Computed values

At the ωB97M-V/C-PCM//B3LYP-D4 level, the aqueous cleavage of the Si-N bond of Si(NH2)3-N(CH3)SiH3 (a cluster model of SiCN) by HF with H3O⁺ (3 further explicit waters, etchant at 1 mol/L, its parts already together, associative path) (remark: this method missed its lab check) shows a Gibbs free energy of the first intermediate (adduct) relative to the separated reactants at 25 °C of -51.8 kJ mol⁻¹, a free energy at 25 °C of the second activated complex (2 hydrogen transfers) relative to the sum of the individual reactant free energies of -50.3 kJ mol⁻¹ and a free energy of adduct intermediate IM3 with respect to the isolated reactants at 25 °C of -95.7 kJ mol⁻¹.